First-principles data

Formula  Space group  System  Functional  Result  experiment
YCuP  I41md  -  r²SCAN  cell length a 3.925 Å; c lattice constant 13.65 Å  -
triclinic ordered SnS1.5Te0.5  P1, #1  -  r²SCAN+D3(BJ)  cell length a 3.750 Å; b lattice parameter 6.538 Å; c lattice constant 13.09 Å  -
rhombohedral TiZrTaSe6  R3, #146  -  r²SCAN+D3(BJ)  cell length a 6.240 Å; c lattice constant 18.46 Å; ρ_calc 6.353 g/cm3; mean nearest-neighbor separation 2.587 Å; average interlayer spacing 6.154 Å  -
tetragonal Nb7Mo  I4/mmm, #139  W substituting for Mo (W_Mo), 1 out of 4  r²SCAN  cell length a 4.632 Å; c lattice constant 13.16 Å; average bond length at the dopant site (8 nearest neighbors) 2.826 Å; volumetric strain based on volume per atom 0.052 %  -
tetragonal ordered HgSe0.5Te0.5  I-42d, #122  S substituting for Te (S_Te), 1 out of 8  r²SCAN  cell length a 6.354 Å; c lattice constant 12.65 Å; average bond length at the dopant site (4 nearest neighbors) 2.618 Å; volumetric strain based on volume per atom -1.906 %  -
tetragonal Ti2FeRh5B2  P4/mbm, #127  -  r²SCAN  cell length a 9.098 Å; c lattice constant 3.030 Å  a = 9.083, c = 3.013 Å (298 K)
monoclinic Na3Tl2Br5  C2/m, #12  -  r²SCAN  cell length a 15.68 Å; b lattice parameter 4.368 Å; c lattice constant 11.21 Å  -
RbAg2Cl3  -  (010) film, about 8 Å thick (on the ordered crystal's own axes)  GGA-PBEsol  cell length a 4.227 Å; b lattice parameter 13.40 Å; mean nearest-neighbor separation 2.666 Å; thickness between the outermost atoms 5.768 Å  -
orthorhombic GaAlNAs  Pmn21, #31  -  r²SCAN  cell length a 3.513 Å; b lattice parameter 7.302 Å; c lattice constant 4.865 Å; ρ_calc 4.940 g/cm3; mean nearest-neighbor separation 2.052 Å; shortest interatomic distance 1.924 Å  -
monoclinic Ga4Al3P4As3  Cm, #8  -  r²SCAN  cell length a 17.10 Å; b lattice parameter 3.925 Å; c lattice constant 9.614 Å  -
Nb3Se4  P63/m  Pd substituting for Nb, 1 in 12  GGA-PBEsol  cell length a 10.02 Å; c lattice constant 3.452 Å; average bond length at the dopant site (8 nearest neighbors) 2.740 Å; volumetric strain based on volume per atom 1.023 %  -
trigonal NiCu2  P-3m1, #164  -  r²SCAN  cell length a 2.493 Å; c lattice constant 6.143 Å  -
trigonal Nb3Co8Al  P3m1, #156  -  GGA-PBEsol  cell length a 4.682 Å; c lattice constant 7.610 Å  -
orthorhombic LuSBr  Pmmn, #59  P substituting for S (P_S), 1 out of 8  r²SCAN+D3(BJ)  cell length a 3.963 Å; b lattice parameter 5.293 Å; c lattice constant 7.916 Å; average bond length at the dopant site (4 nearest neighbors) 2.721 Å; volumetric strain based on volume per atom -0.062 %  -
monoclinic LaY3Ni8  Cm, #8  -  r²SCAN  cell length a 8.778 Å; b lattice parameter 5.068 Å; c lattice constant 8.782 Å  -
MnFe2Ni2  P4/mmm  -  r²SCAN  cell length a 2.608 Å; c lattice constant 17.36 Å; ρ_calc 7.986 g/cm3; mean nearest-neighbor separation 2.510 Å; shortest interatomic distance 2.491 Å  -
monoclinic HfO2  P21/c, #14  Cd substituting for Hf (Cd_Hf), 25% Cd substitution  r²SCAN  cell length a 5.320 Å; b lattice parameter 5.210 Å; c lattice constant 5.294 Å; average bond length at the dopant site (7 nearest neighbors) 2.296 Å; volumetric strain based on volume per atom 4.532 %  -
triclinic Fe3Al2Si3  P-1, #2  Ga substituting for Al (Ga_Al) (15-fold site), 1 out of 8  r²SCAN  cell length a 4.564 Å; b lattice parameter 6.277 Å; c lattice constant 7.396 Å; average bond length at the dopant site (15 nearest neighbors) 2.778 Å; volumetric strain based on volume per atom 0.199 %  -
Sc4AsSeS2  Cmmm  -  r²SCAN  cell length a 7.596 Å; b lattice parameter 10.72 Å; c lattice constant 3.783 Å; ρ_calc 4.288 g/cm3; mean nearest-neighbor separation 2.651 Å; Se–neighbour distance averaged over the 6 closest atoms 2.739 Å  -
hexagonal ScAgGa  P-6m2, #187  Pd substituting for Ag (Pd_Ag), 8.33% Pd substitution  r²SCAN  cell length a 4.467 Å; c lattice constant 3.173 Å; average bond length at the dopant site (3 nearest neighbors) 2.558 Å; volumetric strain based on volume per atom -0.787 %  -
NiAs-type ScTe  P63/mmc, #194  Mg substituting for Sc (Mg_Sc), 25% Mg substitution  r²SCAN  cell length a 4.194 Å; c lattice constant 6.815 Å; average bond length at the dopant site (6 nearest neighbors) 2.951 Å; volumetric strain based on volume per atom 0.590 %  -
tetragonal CrOF3  P41, #76  Mn substituting for Cr (Mn_Cr), 1 out of 8  r²SCAN  cell length a 5.143 Å; c lattice constant 8.871 Å; average distance from the dopant site to its nearest neighbor 1.605 Å; volumetric strain based on volume per atom -0.386 %  -
monoclinic Co4Cu7Al  Cm, #8  -  GGA-PBEsol  cell length a 12.98 Å; b lattice parameter 2.516 Å; c lattice constant 9.303 Å  -
chalcopyrite AgAlS2  I-42d  Sc substituting for Al, 6.25% Sc  HSE06  cell length a 5.746 Å; c lattice constant 10.46 Å; average bond length at the dopant site (4 nearest neighbors) 2.429 Å; volumetric strain based on volume per atom 0.880 %  -